DD-RSH-CAM predicts that the point defect Crᵢ in Al₇GaN₈ (space group Cm) (ordered phase of the alloy) (remark: a lower state may be missing; this method missed its lab check on levels) has a zero phonon line (electron capture at charge +3) of 3.61 eV, a relaxation energy (electron capture at charge +3) of 0.96 eV, an emission peak if radiative (electron capture at charge +3) of 2.65 eV and an emission width at 300 K (electron capture at charge +3) of 0.71 eV.
r2SCAN with HSE06 band edges gives Cl on N's site in Si2CN4 (space group Aea2) (on the 8b site with 1 C neighbours at a mean 1.21 Å) a zero phonon line (electron capture at charge +2) of 5.00 eV, a relaxation energy (electron capture at charge +2) of 2.94 eV, a mean phonon energy (electron capture at charge +2) of 61 meV, a classical barrier to nonradiative capture (electron capture at charge +2) of 0.36 eV and an emission width at 300 K (electron capture at charge +2) of 1.10 eV.
r2SCAN with HSE06 band edges gives the point defect Ge_{Zr} in ZrHfO₄ (space group P1̄) (ordered phase of the alloy) a zero phonon line (hole capture at charge -2) of 3.52 eV, a relaxation energy (hole capture at charge -2) of 1.08 eV, a mean phonon energy (hole capture at charge -2) of 65 meV, a lower bound on the Huang Rhys factor (hole capture at charge -2) of 16.7, a classical barrier to nonradiative capture (hole capture at charge -2) of 1.38 eV and an emission width at 300 K (hole capture at charge -2) of 0.68 eV.
r2SCAN with HSE06 band edges gives the point defect Ti_{Ga} in GaP (remark: this method missed its lab check on levels) a zero phonon line (electron capture at charge +1) of 1.43 eV, a relaxation energy (electron capture at charge +1) of 0.13 eV, a mean phonon energy (electron capture at charge +1) of 33 meV, a lower bound on the Huang Rhys factor (electron capture at charge +1) of 4.0, a classical barrier to nonradiative capture (electron capture at charge +1) of 3.19 eV and an emission width at 300 K (electron capture at charge +1) of 0.21 eV.
r2SCAN with HSE06 band edges gives interstitial Na in Cu2O (space group Pn-3m) (remark: a lower state may be missing) a zero phonon line (hole capture at charge 0) of 1.47 eV, a relaxation energy (hole capture at charge 0) of 0.18 eV, a mean phonon energy (hole capture at charge 0) of 22 meV, a classical barrier to nonradiative capture (hole capture at charge 0) of 2.29 eV and an emission width at 300 K (hole capture at charge 0) of 0.23 eV.
r2SCAN with HSE06 band edges + a polaron self-interaction correction predicts that the point defect La_{Hf} in ferroelectric orthorhombic HfO₂ (remark: a charge may not be stable; this method missed its lab check on levels) has a zero phonon line (electron capture at charge 0) of 5.27 eV, a relaxation energy (electron capture at charge 0) of 1.21 eV, a mean phonon energy (electron capture at charge 0) of 53 meV, a lower bound on the Huang Rhys factor (electron capture at charge 0) of 22.8, a classical barrier to nonradiative capture (electron capture at charge 0) of 3.39 eV and an emission width at 300 K (electron capture at charge 0) of 0.68 eV.
r2SCAN with HSE06 band edges gives the point defect Oᵢ in GaN (remark: a lower state may be missing) a zero phonon line (electron capture at charge +1) of 2.04 eV, a relaxation energy (electron capture at charge +1) of 0.94 eV, a mean phonon energy (electron capture at charge +1) of 84 meV, a classical barrier to nonradiative capture (electron capture at charge +1) of 0.32 eV and an emission width at 300 K (electron capture at charge +1) of 0.69 eV.
r2SCAN+rVV10 with HSE06 band edges predicts that the point defect Zr_{Mo} in 2H-MoTe₂ (space group P6₃/mmc) has a zero phonon line (hole capture at charge -2) of 0.68 eV, a relaxation energy (hole capture at charge -2) of 0.06 eV and an emission width at 300 K (hole capture at charge -2) of 0.14 eV.
r2SCAN+rVV10 with HSE06 band edges predicts that the point defect K_{Mo} in 2H-MoS₂ (remark: not converged with the cell's size; a lower state may be missing) has a zero phonon line (electron capture at charge -1) of 0.77 eV, a relaxation energy (electron capture at charge -1) of 0.16 eV, a mean phonon energy (electron capture at charge -1) of 20 meV, a lower bound on the Huang Rhys factor (electron capture at charge -1) of 7.8, a classical barrier to nonradiative capture (electron capture at charge -1) of 0.59 eV and an emission width at 300 K (electron capture at charge -1) of 0.22 eV.
r2SCAN with HSE06 band edges predicts that the point defect Ta_{Si} in Si₂ON₂ (space group Cmc2₁) (remark: this method missed its lab check on levels) has a zero phonon line (hole capture at charge 0) of 3.86 eV, a relaxation energy (hole capture at charge 0) of 1.02 eV, a mean phonon energy (hole capture at charge 0) of 96 meV, a lower bound on the Huang Rhys factor (hole capture at charge 0) of 10.6, a classical barrier to nonradiative capture (hole capture at charge 0) of 1.96 eV and an emission width at 300 K (hole capture at charge 0) of 0.76 eV.
HSE06 predicts that the point defect Sb_{Ti} in tetragonal TiBaO₃ (space group P4mm) (remark: the perfect host is probably unstable at 0 K; a charge may not be stable; this method missed its lab check on levels) has a zero phonon line (hole capture at charge 0) of 3.14 eV, a relaxation energy (hole capture at charge 0) of 0.91 eV, a mean phonon energy (hole capture at charge 0) of 83 meV, a lower bound on the Huang Rhys factor (hole capture at charge 0) of 11.0, a classical barrier to nonradiative capture (hole capture at charge 0) of 1.37 eV and an emission peak if radiative (hole capture at charge 0) of 2.23 eV.
r2SCAN with HSE06 band edges predicts that the point defect Si_{O} in hexagonal La₂O₃ (2d site, 4 La + 3 O neighbours, mean distance 2.60 Å) (remark: an unsure finite-size correction) has a zero phonon line (electron capture at charge +5) of 2.66 eV, a relaxation energy (electron capture at charge +5) of 1.89 eV and an emission width at 300 K (electron capture at charge +5) of 0.75 eV.
r2SCAN with HSE06 band edges gives the point defect Cᵢ in YAG (Al₅Y₃O₁₂) (space group Ia3̄d) (remark: a lower state may be missing; an unsure finite-size correction) a zero phonon line (electron capture at charge +4) of 3.38 eV, a relaxation energy (electron capture at charge +4) of 1.83 eV, a mean phonon energy (electron capture at charge +4) of 75 meV, a lower bound on the Huang Rhys factor (electron capture at charge +4) of 24.4, a classical barrier to nonradiative capture (electron capture at charge +4) of 0.33 eV and an emission width at 300 K (electron capture at charge +4) of 0.92 eV.
HSE06 gives the point defect Be_{Si} in 3C-SiC (remark: may be too deep) a zero phonon line (hole capture at charge -2) of 1.24 eV, a relaxation energy (hole capture at charge -2) of 0.44 eV, a mean phonon energy (hole capture at charge -2) of 50 meV, a lower bound on the Huang Rhys factor (hole capture at charge -2) of 8.7, a classical barrier to nonradiative capture (hole capture at charge -2) of 0.36 eV and an emission peak if radiative (hole capture at charge -2) of 0.80 eV.
HSE06 predicts that the point defect B_{S} in Ge₄Se₃S (space group P1̄) (ordered phase of the alloy) has a zero phonon line (electron capture at charge -1) of 0.76 eV, a relaxation energy (electron capture at charge -1) of 0.21 eV, a mean phonon energy (electron capture at charge -1) of 30 meV, a lower bound on the Huang Rhys factor (electron capture at charge -1) of 7.2, a classical barrier to nonradiative capture (electron capture at charge -1) of 0.35 eV and an emission peak if radiative (electron capture at charge -1) of 0.55 eV.
r2SCAN with HSE06 band edges gives the point defect Feᵢ in B₄C (space group Cm) (remark: a lower state may be missing) a zero phonon line (electron capture at charge +1) of 1.97 eV, a relaxation energy (electron capture at charge +1) of 0.32 eV, a mean phonon energy (electron capture at charge +1) of 68 meV, a lower bound on the Huang Rhys factor (electron capture at charge +1) of 4.7, a classical barrier to nonradiative capture (electron capture at charge +1) of 2.15 eV and an emission width at 300 K (electron capture at charge +1) of 0.37 eV.
DD-RSH-CAM gives the point defect F_{Ge} in GeSi₃ (space group P4̄m2) (ordered phase of the alloy) (remark: this method missed its lab check on levels) a zero phonon line (electron capture at charge +1) of 0.62 eV.
r2SCAN+rVV10 with HSE06 band edges predicts that the point defect Cr_{Ge} in cristobalite-like GeSe₂ (space group I4̄2d) (remark: this method missed its lab check on levels) has a zero phonon line (hole capture at charge -1) of 1.21 eV, a relaxation energy (hole capture at charge -1) of 0.33 eV, a mean phonon energy (hole capture at charge -1) of 18 meV, a lower bound on the Huang Rhys factor (hole capture at charge -1) of 18.2, a classical barrier to nonradiative capture (hole capture at charge -1) of 0.60 eV and an emission width at 300 K (hole capture at charge -1) of 0.31 eV.
DD-RSH-CAM gives As on F's site in rutile MgF2 (space group P42/mnm) a zero phonon line (electron capture at charge +3) of 7.53 eV, a relaxation energy (electron capture at charge +3) of 1.82 eV, an emission peak if radiative (electron capture at charge +3) of 5.72 eV and an emission width at 300 K (electron capture at charge +3) of 0.85 eV.
r2SCAN with HSE06 band edges predicts that the point defect Ni_{Y} in Al₃YN₄ (space group Cm) (ordered phase of the alloy) (remark: this method missed its lab check on levels) has a zero phonon line (hole capture at charge -1) of 2.25 eV, a relaxation energy (hole capture at charge -1) of 0.51 eV, a mean phonon energy (hole capture at charge -1) of 73 meV, a lower bound on the Huang Rhys factor (hole capture at charge -1) of 7.0, a classical barrier to nonradiative capture (hole capture at charge -1) of 1.48 eV and an emission width at 300 K (hole capture at charge -1) of 0.48 eV.
DD-RSH-CAM gives Ge on Se's site in zinc-blende ZnSe (space group F-43m) a zero phonon line (hole capture at charge -1) of 1.82 eV, a relaxation energy (hole capture at charge -1) of 0.44 eV, a mean phonon energy (hole capture at charge -1) of 21 meV, a lower bound on the Huang Rhys factor (hole capture at charge -1) of 21.5, a classical barrier to nonradiative capture (hole capture at charge -1) of 1.07 eV and an emission peak if radiative (hole capture at charge -1) of 1.38 eV.
DD-RSH-CAM gives B on O's site in cubic Y2O3 (space group Ia-3) (remark: an unsure finite-size correction) a zero phonon line (hole capture at charge +4) of 3.56 eV, a relaxation energy (hole capture at charge +4) of 1.27 eV, a mean phonon energy (hole capture at charge +4) of 53 meV, a lower bound on the Huang Rhys factor (hole capture at charge +4) of 24.0, a classical barrier to nonradiative capture (hole capture at charge +4) of 1.03 eV and an emission peak if radiative (hole capture at charge +4) of 2.29 eV.
DD-RSH-CAM predicts that the point defect B_{Te} in ZnTe has a zero phonon line (electron capture at charge -1) of 1.52 eV, a relaxation energy (electron capture at charge -1) of 0.37 eV, a mean phonon energy (electron capture at charge -1) of 30 meV, a lower bound on the Huang Rhys factor (electron capture at charge -1) of 12.1, a classical barrier to nonradiative capture (electron capture at charge -1) of 0.90 eV and an emission peak if radiative (electron capture at charge -1) of 1.15 eV.
r2SCAN with HSE06 band edges gives the point defect Auᵢ in rutile SnO₂ (space group P4₂/mnm) (remark: a lower state may be missing; an unsure finite-size correction) a zero phonon line (electron capture at charge +3) of 1.58 eV, a relaxation energy (electron capture at charge +3) of 1.14 eV, a mean phonon energy (electron capture at charge +3) of 47 meV, a lower bound on the Huang Rhys factor (electron capture at charge +3) of 24.1 and a classical barrier to nonradiative capture (electron capture at charge +3) of 0.04 eV.
HSE06 gives the point defect Pd_{Ti} in rutile TiO₂ (space group P4₂/mnm) (remark: a charge may not be stable) a zero phonon line (hole capture at charge -1) of 1.91 eV, a relaxation energy (hole capture at charge -1) of 1.01 eV, a mean phonon energy (hole capture at charge -1) of 79 meV, a lower bound on the Huang Rhys factor (hole capture at charge -1) of 12.8, a classical barrier to nonradiative capture (hole capture at charge -1) of 0.20 eV and an emission peak if radiative (hole capture at charge -1) of 0.90 eV.
DD-RSH-CAM gives As on N's site in wurtzite AlN (space group P63mc) a zero phonon line (electron capture at charge +1) of 4.61 eV, a relaxation energy (electron capture at charge +1) of 0.72 eV, a mean phonon energy (electron capture at charge +1) of 78 meV, a lower bound on the Huang Rhys factor (electron capture at charge +1) of 9.3, a classical barrier to nonradiative capture (electron capture at charge +1) of 5.26 eV and an emission peak if radiative (electron capture at charge +1) of 3.89 eV.
HSE06 gives the point defect Moᵢ in gamma-InSe (remark: a lower state may be missing; this method missed its lab check on levels) a zero phonon line (hole capture at charge +1) of 0.75 eV, a relaxation energy (hole capture at charge +1) of 0.17 eV, a mean phonon energy (hole capture at charge +1) of 17 meV, a lower bound on the Huang Rhys factor (hole capture at charge +1) of 9.8, a classical barrier to nonradiative capture (hole capture at charge +1) of 0.49 eV and an emission peak if radiative (hole capture at charge +1) of 0.58 eV.
r2SCAN with HSE06 band edges predicts that the point defect B_{O} in alpha-Al₂O₃ (space group R3̄c) (remark: a charge may not be stable) has a zero phonon line (hole capture at charge +1) of 4.44 eV, a relaxation energy (hole capture at charge +1) of 1.46 eV, a mean phonon energy (hole capture at charge +1) of 90 meV, a lower bound on the Huang Rhys factor (hole capture at charge +1) of 16.4, a classical barrier to nonradiative capture (hole capture at charge +1) of 1.51 eV and an emission width at 300 K (hole capture at charge +1) of 0.88 eV.
r2SCAN with HSE06 band edges predicts that the point defect Ce_{Si} in α-Si₃N₄ (space group P31c) (Wyckoff 6c, CN = 4 (N), d_avg = 1.74 Å) (remark: not checked against measurements) has a zero phonon line (electron capture at charge 0) of 3.08 eV, a relaxation energy (electron capture at charge 0) of 1.11 eV and an emission width at 300 K (electron capture at charge 0) of 0.67 eV.
DD-RSH-CAM predicts that the point defect Ni_{Al} in Al₇ScN₈ (space group Cm) (chemically ordered alloy, 2a site, 4 N neighbors, mean bond length 1.91 Å) (remark: this method missed its lab check on levels) has a zero phonon line (electron capture at charge 0) of 3.91 eV, a relaxation energy (electron capture at charge 0) of 0.85 eV, a mean phonon energy (electron capture at charge 0) of 84 meV, a lower bound on the Huang Rhys factor (electron capture at charge 0) of 10.1, a classical barrier to nonradiative capture (electron capture at charge 0) of 2.76 eV and an emission peak if radiative (electron capture at charge 0) of 3.06 eV.
HSE06 predicts that the point defect Sb_{Zn} in ZnO (remark: a charge may not be stable) has a zero phonon line (electron capture at charge +3) of 1.34 eV, a relaxation energy (electron capture at charge +3) of 0.65 eV, a mean phonon energy (electron capture at charge +3) of 57 meV, a lower bound on the Huang Rhys factor (electron capture at charge +3) of 11.4, a classical barrier to nonradiative capture (electron capture at charge +3) of 0.18 eV and an emission peak if radiative (electron capture at charge +3) of 0.69 eV.
r2SCAN with HSE06 band edges predicts that the point defect Nb_{In} in Al₇InN₈ (space group Cm) (ordered phase of the alloy) has a zero phonon line (hole capture at charge +1) of 2.94 eV, a relaxation energy (hole capture at charge +1) of 0.73 eV, a mean phonon energy (hole capture at charge +1) of 89 meV, a lower bound on the Huang Rhys factor (hole capture at charge +1) of 8.3, a classical barrier to nonradiative capture (hole capture at charge +1) of 1.66 eV and an emission width at 300 K (hole capture at charge +1) of 0.62 eV.